{"formula": "trigonal Cl3 Cu3 I3 Tm1", "sg": "P31m, #157", "xc": "r2SCAN", "compression modulus [GPa]": 16}
{"formula": "cubic Cu3 Po4 Ta1", "sg": "P-43m, #215", "xc": "HSE06", "calculated direct band gap [eV]": 2.01, "bandgap calculated with spin–orbit coupling (SOC) [eV]": 1.10}
{"formula": "Fe2Co", "sg": "I4/mmm", "case": "(102) surface", "xc": "r2SCAN", "work function Φ [eV]": 4.5}
{"formula": "triclinic Cu7 Se4", "sg": "P-1, #2", "case": "element: Cu, temperature: 600, vacancies: 0", "xc": "PET-MAD corrected by r2SCAN, by classical dynamics", "log Cu tracer diffusivity (or upper bound) in the defect-free crystal at 600 K [log₁₀ of cm²/s]": -5.08, "Ea for Cu diffusion (perfect lattice, DFT-corrected MLIP-MD) [eV]": 0.21}
{"formula": "NiSi5P4", "sg": "I-4", "xc": "r2SCAN+rVV10", "volume [Å³ per atom]": 18}
{"formula": "(001) orthorhombic Ca1 O4 Rb2 Zr1 surface", "sg": "Pbcm, #57", "xc": "r2SCAN+rVV10", "ionization energy (IE) calculated with a semilocal XC functional [eV]": 1.54, "semi-local DFT electron affinity (EA) [eV]": -2.83}
{"formula": "orthorhombic As1 Bi1 Ca1 Mg1 O6", "sg": "Pnma, #62", "xc": "HSE06", "calculated band gap [eV]": 4.7}
{"formula": "orthorhombic B6 C1 Li1", "sg": "Cmce, #64", "xc": "r2SCAN", "calculated band gap [eV]": 2.7}